Computed values

Formula; Space group; Method; Remark; E_form [eV atom⁻¹]
La3Rh9B2Ge; P-3m1; SCAN; doubtful: it includes the strain energy of another functional's geometry; -0.70